r2SCAN+rVV10 predicts that wurtzite-type ZnO (stress-free) has an effective coordination number of Zn of 4.0, a mean Zn bond length of 1.967 angstrom, an effective coordination number of O of 4.0 and a mean O bond length of 1.967 angstrom.
LAK + Landauer transport predicts that C at the Σ17 (410)[001] symmetric tilt grain boundary in fcc Cu (interstitial, 1.26 solute atoms per nm²) (remark: the same calculation in r2SCAN missed its lab check on pure metals' clean boundaries; may not be converged) has an increase in resistance-area product over the clean boundary of 0.173 fΩ m², a RA product of 0.306 fΩ m², a mean electron reflectance of 25.8 % and a Landauer conductance per unit cross-sectional area of 0.8412 ×10¹⁵ S/m².
r2SCAN+rVV10 gives the etch step (*Ge)3GeH + H2O(g) + NH3(g) → (*Ge)3Ge(OH) + H2(g) + NH3(g) (H2O replacing H, with NH3 as the proton's relay) on Ge(111), with one H on each top Ge atom (1.25 nm² cell) (remark: not checked against measurements) an E_coads (both molecules before reaction, negative when bound) of -0.59 eV, an E(separated products) − E(separated reactants) of -0.03 eV, an energy of the adsorbed products relative to the separated reactants of -0.28 eV and an E_des (both gaseous products together) of 0.26 eV.
ωB97M-V without VV10//ωB97X-D3(BJ) gives gaseous AlMeCl (name: chloro(methyl)aluminium) a molecular dipole moment of 2.06 D.
HISS predicts that O vacancy with 2 added F atoms near the amorphous Al2O3/amorphous InGaZnO4 interface (5.1 Å into the amorphous Al2O3 from interface 2) (remark: one site in one model; shallow levels aren't counted) has a stable charge state across the a-InGaZnO4 band gap of 0.00 e.
r2SCAN ΔSCF on r2SCAN+rVV10 geometries gives a surface O atom (bonded to Si, and to Hf of the adsorbate; 0.4 Å below the adsorbate-free surface's top heavy atom) beside the adsorbed product of the step O-Hf(C5H5)(NMe2)2* + H2O → O-Hf(C5H5)(NMe2)(OH)* + HNMe2 (earlier: HfCp(NMe2)3 binds at O-H and loses NMe2 as HNMe2) on α-cristobalite SiO2(101) surface with 4.9 single silanol groups per nm² (coverage 0.61 per nm²) (remark: its lab check passed, but had no case like this; the product may have lower forms) an O 1s core-level binding energy (CLBE, from the surface's pre-adsorption vacuum level, aligned to one measured peak) of 536.61 eV, an O 1s CLS relative to the substrate component of -1.37 eV, an initial-state component of the O 1s binding energy shift with respect to the substrate line of -0.65 eV and a screening component of the substrate-referenced oxygen 1s binding-energy shift of -0.72 eV.
r2SCAN gives Sc on Si's site in beta-Si3N4 in P63/m (charge -1) a d(Sc–N) for the 3 closest N atoms of 1.99 angstrom, a Sc–N stretching force constant for the 3 nearest N neighbors of 14.1 eV/Å², a 4th shortest Sc–N interatomic distance of 2.01 angstrom and a Sc–N stretching force constant for the 4th nearest N atom of 12.7 eV/Å².
ωB97M-V//ωB97X-D3(BJ) predicts that the gas-phase dissociative electron attachment e⁻ + SrMe2 → SrMe⁻ + CH3 (remark: not checked against measurements) has a minimum energy thermochemically required for the reaction at 0 K of 1.21 eV.